a shorted capacitor of polar (Pca21) HfO2 (111) between Ru(0001) electrodes, 6 cation planes thick, hcp Ru strained to fit the film, abrupt single-domain model, polarization counted from cubic fluorite, with 1/2 H added for each outermost cation at its top interface, polarized toward the top interface by PBEsol on r2SCAN+rVV10 geometries (remark: not checked against measurements; includes any change in the interface's reconstruction) → energy of H addition to the stoichiometric interface, relative to H2 at 0 K, uncorrected -0.60 eV per H added
a shorted capacitor of polar (Pca21) Hf0.5Zr0.5O2 (001) between Ta-ended TaN(111) electrodes, 8 cation planes thick, ordered alloy, rock-salt TaN strained to fit the film, abrupt single-domain model, polarization counted from cubic fluorite, with 1/2 H added for each outermost cation at its top interface, polarized away from the top interface by r2SCAN+rVV10 (remark: not checked against measurements; an electrode reconstructed in the reference capacitor; includes any change in the interface's reconstruction) → energy of H addition to the stoichiometric interface, relative to H2 at 0 K, uncorrected -0.67 eV per H added